DFT results

When the carbon–silicon complex (C_O–Si_Hf) in monoclinic HfO2 (charge +3, spin 1/2, on the O site with 3 Hf at a mean 2.08 Å, about C1 symmetry, nucleus: Hf with 7 O at 2.02 to 2.32 Å, 3.35 Å from the atom with the most spin) is calculated with HSE06 (remark: the isotropic part lacks core polarization), the ¹⁷⁷Hf Fermi contact hyperfine interaction is 10.0 MHz and the ¹⁷⁷Hf anisotropic hyperfine parameter b (A∥ = a + 2b) is 0.83 MHz.